Computed values

With ωB97M-V/SMD//B3LYP-D4, we obtain for the aqueous cleavage of the Ge-O bond of Ge(OH)3-OSiH3 (a cluster model of SiGe's oxide) by HF (1 further explicit water, etchant at 1 mol/L, associative path) (remark: this method missed its lab check; the change with temperature is unreliable) a Gibbs energy barrier at 80 °C (largest rise from the reactants or any minimum reached first) of 54.3 kJ/mol and a log10 of the Eyring rate per bond in s⁻¹ (80 °C, 1 mol/L of etchant) of 4.8.

With ωB97M-V/SMD//B3LYP-D4, we obtain for Ga-O bond breaking by HF(aq) plus H<sub>3</sub>O⁺(aq) in Ga<sub>2</sub>O<sub>3</sub> modeled as a Ga(OH)F(H<sub>2</sub>O)-OGa(OH)<sub>2</sub>(H<sub>2</sub>O) cluster (3 additional explicit water molecules, 1 M preassociated etchant, incoming ligand binds to the metal first) (remark: this method missed its lab check; the change with temperature is unreliable; the metal has fewer neighbors than in many solids, so may react far more easily than its film; the metal may hold too few waters; ωB97M-V's barriers on metals are below measured ones; forms with a further bridge, which can be much lower, were left out) a Gibbs energy barrier at 80 °C (largest rise from the reactants or any minimum reached first) of 37.7 kJ/mol and a log10 of the Eyring rate per bond in s⁻¹ (80 °C, 1 mol/L of preassociated etchant) of 7.3.

Calculations on the aqueous PAA oxidation of the Si-C bond of Si(OH)<sub>2</sub>F-CH<sub>2</sub>SiH<sub>3</sub>, cluster model of SiC or SiCO (3 extra explicit H2O, [etchant] = 1 M, multistep oxidation pathway) with ωB97M-V/SMD//B3LYP-D4 (remark: this method missed its lab check; the change with temperature is unreliable; probably too high, as this functional overestimates saddles with a long O-O bond) yield a Gibbs energy barrier at 80 °C (largest rise from the reactants or any minimum reached first) of 163.2 kJ/mol and a log10 of the Eyring rate per bond in s⁻¹ (80 °C, 1 mol/L of etchant) of -11.3.

With ωB97M-V/SMD//B3LYP-D4, we obtain for the aqueous oxidation of the Ge-Ge bond of Ge(OGeH3)(GeH3)2-GeH3 (a cluster model of germanium under its native oxide) by HO2⁻ (3 further explicit waters, etchant at 1 mol/L, multistep oxidation) (remark: this method missed its lab check; the change with temperature is unreliable; ωB97M-V's barriers for Ge and SiGe are far above those from measured etch rates) a Gibbs energy barrier at 80 °C (largest rise from the reactants or any minimum reached first) of 90.4 kJ/mol and a log10 of the Eyring rate per bond in s⁻¹ (80 °C, 1 mol/L of etchant) of -0.5.

Calculations on the aqueous cleavage of the Si-C bond of Si(OH)F2-CH3 (a cluster model of a low-k organosilicate) by two HF (3 further explicit waters, etchant at 1 mol/L, its parts already together, associative path) with ωB97M-V/SMD//B3LYP-D4 (remark: this method missed its lab check; the change with temperature is unreliable; B3LYP-D4 and ωB97M-V disagree, so the saddle may be misplaced) yield a Gibbs energy barrier at 80 °C (largest rise from the reactants or any minimum reached first) of 147.9 kJ/mol and a log10 of the Eyring rate per bond in s⁻¹ (80 °C, 1 mol/L of preassociated etchant) of -9.0.

Calculations on the aqueous cleavage of the Si-Ge bond of Si(GeH3)(OH)2-GeH3 (a cluster model of SiGe) by F⁻ (2 further explicit waters, etchant at 1 mol/L, associative path) with ωB97M-V/SMD//B3LYP-D4 (remark: this method missed its lab check; the change with temperature is unreliable; ωB97M-V's barriers for Ge and SiGe are far above those from measured etch rates) yield a Gibbs energy barrier at 80 °C (largest rise from the reactants or any minimum reached first) of 28.5 kJ/mol and a log10 of the Eyring rate per bond in s⁻¹ (80 °C, 1 mol/L of etchant) of 8.7.

With ωB97M-V/SMD//B3LYP-D4, we obtain for the aqueous cleavage of the Ge-O bond of Ge(GeH3)3-OGeH3 (a cluster model of germanium's native oxide) by HF with H3O⁺ (explicit solvation by 3 extra waters, 1 molar etchant in preassociated form, associative channel) (remark: this method missed its lab check; the change with temperature is unreliable) a Gibbs energy barrier at 80 °C (largest rise from the reactants or any minimum reached first) of 19.2 kJ/mol and a log10 of the Eyring rate per bond in s⁻¹ (80 °C, 1 mol/L of preassociated etchant) of 10.0.

Calculations on the aqueous cleavage of the Ge-O bond of Ge(GeH3)3-OH (a cluster model of germanium) by HCl (3 further explicit waters, etchant at 1 mol/L, its parts already together, direct path with no adduct) with ωB97M-V/SMD//B3LYP-D4 (remark: this method missed its lab check; the change with temperature is unreliable; a deeper minimum may come first, from which it would be higher) yield a Gibbs energy barrier at 80 °C (largest rise from the reactants or any minimum reached first) of 34.3 kJ/mol and a log10 of the Eyring rate per bond in s⁻¹ (80 °C, 1 mol/L of preassociated etchant) of 7.8.

With ωB97M-V/SMD//B3LYP-D4, we obtain for the HF-mediated cleavage of the Si–N bond in the Si-rich SiN_x cluster Si(SiH<sub>3</sub>)<sub>3</sub>–NHSiH<sub>3</sub> in aqueous solution (with 3 extra explicit water molecules and 1 M etchant, via an associative route) (remark: this method missed its lab check; the change with temperature is unreliable; ωB97M-V's Si-N barriers are far below those from measured etch rates) a Gibbs energy barrier at 80 °C (largest rise from the reactants or any minimum reached first) of 66.9 kJ/mol and a log10 of the Eyring rate per bond in s⁻¹ (80 °C, 1 mol/L of etchant) of 3.0.

Calculations on the scission of the Si-N bond of SiF<sub>3</sub>-NHSiH<sub>3</sub> (a Si3N4 model cluster) by HF<sub>2</sub>⁻ in aqueous solution (microsolvated with 1 extra H2O, 1 mol·L⁻¹ etchant, associative (via adduct)) with ωB97M-V/SMD//B3LYP-D4 (remark: this method missed its lab check; the change with temperature is unreliable; with so few waters the barrier may be far off; ωB97M-V's Si-N barriers are far below those from measured etch rates) yield a Gibbs energy barrier at 80 °C (largest rise from the reactants or any minimum reached first) of 35.5 kJ/mol and a log10 of the Eyring rate per bond in s⁻¹ (80 °C, 1 mol/L of etchant) of 7.6.

With ωB97M-V/SMD//B3LYP-D4, we obtain for the splitting of the Ge-Ge bond by aqueous F⁻ in the GeH<sub>2</sub>(GeH<sub>3</sub>)-GeH<sub>3</sub> cluster representing germanium (6 additional explicit water molecules, 1 M etchant, direct pathway without adduct formation) (remark: this method missed its lab check; the change with temperature is unreliable; ωB97M-V's barriers for Ge and SiGe are far above those from measured etch rates) a Gibbs energy barrier at 80 °C (largest rise from the reactants or any minimum reached first) of 154.8 kJ/mol and a log10 of the Eyring rate per bond in s⁻¹ (80 °C, 1 mol/L of etchant) of -10.0.

With ωB97M-V/SMD//B3LYP-D4, we obtain for the aqueous cleavage of the Si-C bond of Si(CH3)(OH)2-CH3 (a cluster model of a low-k organosilicate) by F⁻ (3 further explicit waters, etchant at 1 mol/L, associative path) (remark: this method missed its lab check; the change with temperature is unreliable) a Gibbs energy barrier at 80 °C (largest rise from the reactants or any minimum reached first) of 177.9 kJ/mol and a log10 of the Eyring rate per bond in s⁻¹ (80 °C, 1 mol/L of etchant) of -13.4.

Calculations on the aqueous cleavage of the Ge-O bond of Ge(GeH3)(OH)2-OGeH3 (a cluster model of germanium's native oxide) by F⁻ (with 3 extra explicit water molecules and 1 M etchant, via an associative route) with ωB97M-V/SMD//B3LYP-D4 (remark: this method missed its lab check; the change with temperature is unreliable) yield a Gibbs energy barrier at 80 °C (largest rise from the reactants or any minimum reached first) of 89.9 kJ/mol and a log10 of the Eyring rate per bond in s⁻¹ (80 °C, 1 mol/L of etchant) of -0.4.

Calculations on the aqueous cleavage of the Si-O bond of Si(OH)3-OSi(OSiH3)3 (a cluster model of SiO2) by OH⁻ (3 further explicit waters, etchant at 1 mol/L, associative path) with ωB97M-V/SMD//B3LYP-D4 (remark: this method missed its lab check; the change with temperature is unreliable) yield a Gibbs energy barrier at 80 °C (largest rise from the reactants or any minimum reached first) of 53.8 kJ/mol and a log10 of the Eyring rate per bond in s⁻¹ (80 °C, 1 mol/L of etchant) of 4.9.

With ωB97M-V/SMD//B3LYP-D4, we obtain for the scission of the Si-N bond of SiF<sub>3</sub>-NHSiF<sub>3</sub> (a Si3N4 model cluster) by OH⁻ in aqueous solution (with 3 extra explicit water molecules and 1 M etchant, via an associative route) (remark: this method missed its lab check; the change with temperature is unreliable; ωB97M-V's Si-N barriers are far below those from measured etch rates) a Gibbs energy barrier at 80 °C (largest rise from the reactants or any minimum reached first) of 87.2 kJ/mol and a log10 of the Eyring rate per bond in s⁻¹ (80 °C, 1 mol/L of etchant) of 0.0.

Calculations on SiH<sub>2</sub>(OH)-GeH<sub>3</sub> + NH<sub>4</sub>⁺/F⁻ (aqueous Si–Ge cleavage, SiGe cluster model) (explicit solvation by 3 extra waters, 1 molar etchant in preassociated form, associative channel) with ωB97M-V/SMD//B3LYP-D4 (remark: this method missed its lab check; the change with temperature is unreliable; ωB97M-V's barriers for Ge and SiGe are far above those from measured etch rates) yield a Gibbs energy barrier at 80 °C (largest rise from the reactants or any minimum reached first) of 47.2 kJ/mol and a log10 of the Eyring rate per bond in s⁻¹ (80 °C, 1 mol/L of preassociated etchant) of 5.9.

With ωB97M-V/SMD//B3LYP-D4, we obtain for the wet-etch step in which acid hydrolysis with H<sub>3</sub>O⁺(aq) breaks the B-O bond of B(OH)<sub>2</sub>-OSi(OH)<sub>3</sub> (model cluster for borosilicate glass) (with 4 extra explicit water molecules and 1 M etchant, via an associative route) (remark: this method missed its lab check; the change with temperature is unreliable; probably too high, as the hydronium must stay beside the bond) a Gibbs energy barrier at 80 °C (largest rise from the reactants or any minimum reached first) of 75.2 kJ/mol, a log10 of the Eyring rate per bond in s⁻¹ (80 °C, 1 mol/L of etchant) of 1.7, a Gibbs energy barrier at 160 °C (largest rise from the reactants or any minimum reached first) of 92.4 kJ/mol and a log10 of the Eyring rate per bond in s⁻¹ (160 °C, 1 mol/L of etchant) of 1.8.

Calculations on the SiHF-Si + ClO⁻ reaction (aqueous Si-Si oxidation, Si(100) modeled as an edge of the H-terminated Si10 cage) (3 extra explicit H2O, [etchant] = 1 M, multistep oxidation pathway) with ωB97M-V/SMD//B3LYP-D4 (remark: this method missed its lab check; the change with temperature is unreliable; only the oxidant's O transfer was searched, and its Cl transfer may be much faster) yield a Gibbs energy barrier at 80 °C (largest rise from the reactants or any minimum reached first) of 48.3 kJ/mol and a log10 of the Eyring rate per bond in s⁻¹ (80 °C, 1 mol/L of etchant) of 5.7.

Calculations on the oxidative attack of H<sub>2</sub>O<sub>2</sub> together with HCl on the Si–Si bond of the silicon model cluster SiH(SiH<sub>3</sub>)(OH)-SiH<sub>3</sub> in water (3 extra explicit H2O, preassociated etchant at 1 mol/L, multistep oxidation) with ωB97M-V/SMD//B3LYP-D4 (remark: this method missed its lab check; the change with temperature is unreliable) yield a Gibbs energy barrier at 80 °C (largest rise from the reactants or any minimum reached first) of 108.8 kJ/mol and a log10 of the Eyring rate per bond in s⁻¹ (80 °C, 1 mol/L of preassociated etchant) of -3.2.

Calculations on the aqueous cleavage of the Si-O bond of Si(CH3)2-O in the ring Si(CH3)2O(SiH2O)2 (a cluster model of a low-k organosilicate) by HF with H3O⁺ (3 further explicit waters, etchant at 1 mol/L, its parts already together, direct path with no adduct) with ωB97M-V/SMD//B3LYP-D4 (remark: this method missed its lab check; the change with temperature is unreliable) yield a Gibbs energy barrier at 80 °C (largest rise from the reactants or any minimum reached first) of 94.2 kJ/mol and a log10 of the Eyring rate per bond in s⁻¹ (80 °C, 1 mol/L of preassociated etchant) of -1.1.

With ωB97M-V/SMD//B3LYP-D4, we obtain for the aqueous cleavage of the Si-N bond of Si(NH2)3-N(SiH3)2 (a cluster model of silicon nitride) by HF with H3PO4 (3 further explicit waters, etchant at 1 mol/L, its parts already together, associative path) (remark: this method missed its lab check; the change with temperature is unreliable; probably overstates the barrier, as another protonated group would leave first; rough, as its top isn't a saddle; ωB97M-V's Si-N barriers are far below those from measured etch rates) a Gibbs energy barrier at 80 °C (largest rise from the reactants or any minimum reached first) of 120.8 kJ/mol and a Gibbs energy barrier at 160 °C (largest rise from the reactants or any minimum reached first) of 122.6 kJ/mol.

With ωB97M-V/SMD//B3LYP-D4, we obtain for the Ga-O bond-breaking reaction in wet etching of Ga silicate by aqueous HF (cluster model Ga(OH)<sub>2</sub>(H<sub>2</sub>O)-OSi(OH)<sub>3</sub>) (3 added explicit waters, c(etchant) = 1 mol/L, via initial addition of the new group to the metal) (remark: this method missed its lab check; the change with temperature is unreliable; the metal has fewer neighbors than in many solids, so may react far more easily than its film; the metal may hold too few waters; ωB97M-V's barriers on metals are below measured ones; forms with a further bridge, which can be much lower, were left out) a Gibbs energy barrier at 80 °C (largest rise from the reactants or any minimum reached first) of 30.3 kJ/mol and a log10 of the Eyring rate per bond in s⁻¹ (80 °C, 1 mol/L of etchant) of 8.4.

Calculations on the reaction of HF with MoO<sub>2</sub>(OH)–OMoO<sub>2</sub>OH (model compound for MoO<sub>3</sub>) that cleaves the Mo–O linkage in aqueous solution (3 added explicit waters, c(etchant) = 1 mol/L, via initial addition of the new group to the metal) with ωB97M-V/SMD//B3LYP-D4 (remark: this method missed its lab check; the change with temperature is unreliable; the metal has fewer neighbors than in many solids, so may react far more easily than its film; the metal may hold too few waters; ωB97M-V's barriers on metals are below measured ones; forms with a further bridge, which can be much lower, were left out) yield a Gibbs energy barrier at 80 °C (largest rise from the reactants or any minimum reached first) of 41.2 kJ/mol and a log10 of the Eyring rate per bond in s⁻¹ (80 °C, 1 mol/L of etchant) of 6.8.

Calculations on the aqueous oxidation of the Si-P bond of SiH2(OH)-PH2 (a cluster model of phosphorus-doped silicon) by H2O2 with HCl (3 extra explicit H2O, preassociated etchant at 1 mol/L, multistep oxidation) with ωB97M-V/SMD//B3LYP-D4 (remark: this method missed its lab check; the change with temperature is unreliable) yield a Gibbs energy barrier at 80 °C (largest rise from the reactants or any minimum reached first) of 108.4 kJ/mol and a log10 of the Eyring rate per bond in s⁻¹ (80 °C, 1 mol/L of preassociated etchant) of -3.2.

Calculations on Si-Ge bond breaking by HF<sub>2</sub>⁻(aq) in SiGe modeled as a SiH<sub>2</sub>(GeH<sub>3</sub>)-GeH<sub>3</sub> cluster (with 2 extra explicit water molecules and 1 M etchant, via an associative route) with ωB97M-V/SMD//B3LYP-D4 (remark: this method missed its lab check; the change with temperature is unreliable; ωB97M-V's barriers for Ge and SiGe are far above those from measured etch rates) yield a Gibbs energy barrier at 80 °C (largest rise from the reactants or any minimum reached first) of 88.6 kJ/mol and a log10 of the Eyring rate per bond in s⁻¹ (80 °C, 1 mol/L of etchant) of -0.2.

With ωB97M-V/SMD//B3LYP-D4, we obtain for the aqueous cleavage of the Ge-Ge bond of GeH3-GeH3 (a cluster model of germanium) by water (helped by NH3) (3 additional explicit water molecules, 1 M etchant, direct pathway without adduct formation) (remark: this method missed its lab check; the change with temperature is unreliable; ωB97M-V's barriers for Ge and SiGe are far above those from measured etch rates) a Gibbs energy barrier at 80 °C (largest rise from the reactants or any minimum reached first) of 149.2 kJ/mol and a log10 of the Eyring rate per bond in s⁻¹ (80 °C, 1 mol/L of etchant) of -9.2.

With ωB97M-V/SMD//B3LYP-D4, we obtain for the reaction of H<sub>3</sub>PO<sub>4</sub> with SiF<sub>3</sub>–OSi(OH)<sub>3</sub> (model compound for SiO<sub>2</sub>) that cleaves the Si–O linkage in aqueous solution (with 2 extra explicit water molecules and 1 M etchant, via an associative route) (remark: this method missed its lab check; the change with temperature is unreliable; a lower path may exist) a Gibbs energy barrier at 80 °C (largest rise from the reactants or any minimum reached first) of 59.2 kJ/mol, a log10 of the Eyring rate per bond in s⁻¹ (80 °C, 1 mol/L of etchant) of 4.1, a Gibbs energy barrier at 160 °C (largest rise from the reactants or any minimum reached first) of 77.4 kJ/mol and a log10 of the Eyring rate per bond in s⁻¹ (160 °C, 1 mol/L of etchant) of 3.6.

Calculations on the Al-O bond-breaking step in the wet etch of Al(OH)<sub>2</sub>(H<sub>2</sub>O)-OSi(OH)<sub>3</sub> (cluster model of Al silicate) by aqueous H<sub>2</sub>O<sub>2</sub> (O-O bond retained) (3 added explicit waters, c(etchant) = 1 mol/L, via initial addition of the new group to the metal) with ωB97M-V/SMD//B3LYP-D4 (remark: this method missed its lab check; the change with temperature is unreliable; the metal has fewer neighbors than in many solids, so may react far more easily than its film; the metal may hold too few waters; ωB97M-V's barriers on metals are below measured ones; forms with a further bridge, which can be much lower, were left out) yield a Gibbs energy barrier at 80 °C (largest rise from the reactants or any minimum reached first) of 52.0 kJ/mol and a log10 of the Eyring rate per bond in s⁻¹ (80 °C, 1 mol/L of etchant) of 5.2.

Calculations on aqueous Si-O bond cleavage of SiF<sub>3</sub>-OAl(OH)<sub>3</sub>⁻ (Al silicate cluster model) by H<sub>3</sub>PO<sub>4</sub> (with 3 extra explicit water molecules and 1 M etchant, via an associative route) with ωB97M-V/SMD//B3LYP-D4 (remark: this method missed its lab check; the change with temperature is unreliable; the metal has fewer neighbors than in many solids, so may react far more easily than its film; the metal may hold too few waters; forms with a further bridge, which can be much lower, were left out) yield a Gibbs energy barrier at 80 °C (largest rise from the reactants or any minimum reached first) of 41.8 kJ/mol, a log10 of the Eyring rate per bond in s⁻¹ (80 °C, 1 mol/L of etchant) of 6.7, a Gibbs energy barrier at 160 °C (largest rise from the reactants or any minimum reached first) of 62.3 kJ/mol and a log10 of the Eyring rate per bond in s⁻¹ (160 °C, 1 mol/L of etchant) of 5.4.

With ωB97M-V/SMD//B3LYP-D4, we obtain for the aqueous cleavage of the Si-H bond of SiH(SiH3)2-H (a cluster model of silicon) by HF (no further explicit waters, etchant at 1 mol/L, direct path with no adduct) (remark: this method missed its lab check; the change with temperature is unreliable) a Gibbs energy barrier at 80 °C (largest rise from the reactants or any minimum reached first) of 175.1 kJ/mol and a log10 of the Eyring rate per bond in s⁻¹ (80 °C, 1 mol/L of etchant) of -13.0.

Calculations on Zr-O bond breaking by HF<sub>2</sub>⁻(aq) in ZrO<sub>2</sub> modeled as a Zr(OH)<sub>3</sub>-OZr(OH)<sub>3</sub> cluster (2 added explicit waters, c(etchant) = 1 mol/L, via initial addition of the new group to the metal) with ωB97M-V/SMD//B3LYP-D4 (remark: this method missed its lab check; the change with temperature is unreliable; the metal has fewer neighbors than in many solids, so may react far more easily than its film; the metal may hold too few waters; ωB97M-V's barriers on metals are below measured ones; forms with a further bridge, which can be much lower, were left out) yield a Gibbs energy barrier at 80 °C (largest rise from the reactants or any minimum reached first) of 62.3 kJ/mol and a log10 of the Eyring rate per bond in s⁻¹ (80 °C, 1 mol/L of etchant) of 3.7.

Calculations on the aqueous oxidation of the Si-Si bond of Si(OH)3-SiH2PH2 (a cluster model of phosphorus-doped silicon) by HO2⁻ (3 extra explicit H2O, [etchant] = 1 M, multistep oxidation pathway) with ωB97M-V/SMD//B3LYP-D4 (remark: this method missed its lab check; the change with temperature is unreliable) yield a Gibbs energy barrier at 80 °C (largest rise from the reactants or any minimum reached first) of 44.1 kJ/mol and a log10 of the Eyring rate per bond in s⁻¹ (80 °C, 1 mol/L of etchant) of 6.3.